First-principles data

BeCdS₄Zn₂ [I-42m, #121] by PET-OMat-S (machine-learned potential) → frequency of the lowest Γ-point optical mode (negative values denote imaginary frequencies) 80.08 cm⁻¹
C₂H₈IN [C2/m, #12] by rVV10 → frequency of the lowest Γ-point optical mode (negative values denote imaginary frequencies) 41.28 cm⁻¹
PdSiTe [Pca21] by PBEsol → frequency of the lowest Γ-point optical mode (negative values denote imaginary frequencies) 85.47 cm⁻¹
Bi₂FeO₆Ru [R-3m, #166] by MACE-MPA-0 (machine-learned potential) → frequency of the lowest Γ-point optical mode (negative values denote imaginary frequencies) -210.5 cm⁻¹
C4H12I4N2 [P-1], at 6 GPa by r2SCAN → frequency of the lowest Γ-point optical mode (negative values denote imaginary frequencies) 53.26 cm⁻¹
As₂K₂Sn [Ibam, #72] by PET-MAD-S 1.6 (machine-learned potential) → frequency of the lowest Γ-point optical mode (negative values denote imaginary frequencies) 41.43 cm⁻¹
ordered Ge₀.₅Sn₀.₅S₀.₅Te₀.₅ [P2/m, #10] by PET-OMAD-S (machine-learned potential) → frequency of the lowest Γ-point optical mode (negative values denote imaginary frequencies) -118.3 cm⁻¹
caesium hexafluoroaluminate [I4/m, #87] by PET-MAD-S 1.6 (machine-learned potential) → frequency of the lowest Γ-point optical mode (negative values denote imaginary frequencies) 19.94 cm⁻¹
AsO₆PY₂ [R3m, #160] by MACE-MPA-0+D3(BJ) (machine-learned potential) → frequency of the lowest Γ-point optical mode (negative values denote imaginary frequencies) 49.05 cm⁻¹
U2Ru3Al [P63/mmc] by PBEsol → frequency of the lowest Γ-point optical mode (negative values denote imaginary frequencies) -42.26 cm⁻¹
TaW6Al [R-3m] by HSE06 → frequency of the lowest Γ-point optical mode (negative values denote imaginary frequencies) 113.6 cm⁻¹
Cs₂MgSe₄Sn [I-42m, #121] by PET-MAD-S 1.6 (machine-learned potential) → frequency of the lowest Γ-point optical mode (negative values denote imaginary frequencies) 44.74 cm⁻¹
Ag₂CdSSe₃Si [Cm, #8] by PBEsol → frequency of the lowest Γ-point optical mode (negative values denote imaginary frequencies) 29.25 cm⁻¹
MoPd₃Si₅ [P3m1, #156] by PET-OMat-S (machine-learned potential) → frequency of the lowest Γ-point optical mode (negative values denote imaginary frequencies) 41.26 cm⁻¹
ordered Mg₀.₅Cd₀.₂₅Zn₀.₂₅O [P3m1, #156], under biaxial strain of +1.2% in the (0001) plane by r2SCAN → frequency of the lowest Γ-point optical mode (negative values denote imaginary frequencies) 53.53 cm⁻¹
Al₂BaO₆Ti [R32, #155] by rigid-ion Morse (force field) → frequency of the lowest Γ-point optical mode (negative values denote imaginary frequencies) -202.6 cm⁻¹